Calculated properties

With an optimally tuned hybrid (PBE-based, with a spin-orbit correction), we obtain for scheelite-type caesium perrhenate an offset of the lowest direct gap above the band gap, calculated with the optimally tuned hybrid of 0.00 eV.
With G0W0 from r2SCAN, we obtain for SnSe3 (space group P21/m) a band narrowing at E_F from r2SCAN to G0W0 of -8 %, an occupied quasiparticle bandwidth from one-shot GW on r2SCAN of 8.35 eV and a G_0W_0(r²SCAN) QP spectral weight Z at the Fermi energy of 0.684.
Calculations on orthorhombic Sc3BO6 (space group #36) with r2SCAN yield a D_calc of 3.98 g/cm^3, a signed distance to the hull of all other phases (positive above) of 56 meV/atom and a cohesive energy (E_coh) of 7.04 eV/atom.
Calculations on monoclinic Ca6Al2O (space group #12) with r2SCAN yield a D_calc of 2.15 g/cm^3, a signed distance to the hull of all other phases (positive above) of 52 meV/atom, a cohesive energy (E_coh) of 3.32 eV/atom and a density of states at the Fermi level of 0.36 per eV per atom.